Simulation summary

HSE06 hybrid DFT predicts that a Cl–Sc defect pair (Cl(O)–Sc(Zr)) in m-ZrO₂ (charge +1, spin 1/2, on the O site with 3 Zr at a mean 2.09 Å, about C1 symmetry, nucleus: Zr with 6 O at 2.03 to 2.28 Å and 1 Cl at 2.54 Å, 4.92 Å from the atom with the most spin) (remark: this charge is never the stable one) has a quadrupolar coupling constant of ⁹¹Zr of -38.5 MHz, an EFG asymmetry (Vxx − Vyy)/Vzz of 0.42, an atomic spin population (Voronoi partitioning) of 0.014 electrons, a s-orbital spin population in the atom's PAW sphere of 0.002 electrons, a p-orbital spin population in the atom's PAW sphere of 0.002 electrons and an atomic d spin population ρd (PAW sphere) of 0.005 electrons.